Calculated properties

Compound, Space group, Case, Method, Remark, Result
clean Si(001)-(2×1) surface, -, "band of the Si-H stretch of SiH2 bonded to Cl and Si (2 modes per cell) at the reacting site after the step SiH3Cl(g) → SiH2Cl* + H* (at the two atoms of one dimer (bare Si and bare Si)), 2.4 nm² per periodic cell", r2SCAN+rVV10, the product may have lower forms, harmonic band position averaged over modes with intensities as weights 2200 cm⁻¹; anharmonic wavenumber estimated from a Morse potential 2121 cm⁻¹; harmonic vibrational frequency upon H-to-D isotopic substitution 1581 cm⁻¹
amorphous HfO₂ with a surface OH density of 6.7 nm⁻², -, "band of the antisymmetric Hf-O stretch of OH bonded to two Hf (one mode per cell), 1.2 nm² per periodic cell", rev-vdW-DF2, "such values missed their lab check in r2SCAN+rVV10; one small patch, and a learned potential made the glass; less sure, as it couples to atoms that were held", harmonic frequency 614 cm⁻¹
α-quartz SiO2, P3221, "C on Si's site next to interstitial K, charge +1, C1 symmetry, local vibrational mode: the highest of 4", PBEsol at r2SCAN's lattice, "its lab check passed, but had no case like this; may depend on the cell's size and k-points; may lie within the host's longitudinal optical band", harmonic vibrational frequency 1231 cm⁻¹
beta-silicon carbide, -, "antisite C on the Si sublattice, 3C polytype, charge 0, Td symmetry, local vibrational mode: the highest of 2, mostly of atoms other than the defect's C, in a phonon gap", HSE06 at r2SCAN's lattice, "its lab check passed, but had no case like this", harmonic vibrational frequency 728 cm⁻¹
α-aluminum oxide, -, "pair made of H in an interstitial position and a Ca dopant on an Al site, charge 0, C1 symmetry, local vibrational mode: the highest of 2, mainly a stretch of O-H", r²SCAN, -, harmonic vibrational frequency 3413 cm⁻¹; ω_harm (defect H → D) 2481 cm⁻¹; harmonic vibrational frequency with ¹⁸O substituted for ¹⁶O at an O site 0.98 Å from the defect H atom 3403 cm⁻¹
β-silicon nitride, -, "pair made of H in an interstitial position and a C dopant on a Si site, charge -1, Cs symmetry, local vibrational mode: the 2nd highest of 4 found about its light atoms, a bend or wag of H across its bond to C", r²SCAN, "the defect has a further local mode, which wasn't calculated", harmonic vibrational frequency 1440 cm⁻¹; harmonic frequency with ¹³C substituted for ¹²C at the defect C atom 1438 cm⁻¹; harmonic frequency ω with nitrogen-15 substituted for one nitrogen-14 atom at a distance of 1.48 Å from the defect's carbon 1439 cm⁻¹
tetragonal HfSiO₄ (hafnium orthosilicate), "I4₁/amd, no. 141", "B dopant on a Si site, charge -1, D2d symmetry, local vibrational mode: the highest of 3, in a phonon gap", PBEsol at r2SCAN's lattice, "its lab check passed, but had no case like this", harmonic vibrational frequency 822 cm⁻¹
wurtzite GaN, P63mc, "Ca on Ga's site next to Li on Ga's site, charge -2, Cs symmetry, local vibrational mode: the 5th highest of 5 found about its light atoms, in a phonon gap", r²SCAN, "its lab check passed, but had no case like this; the defect has a further local mode, which wasn't calculated; further local modes may be missing", harmonic vibrational frequency 403 cm⁻¹; harmonic frequency with ⁶Li replacing ⁷Li at the defect's Li site 415 cm⁻¹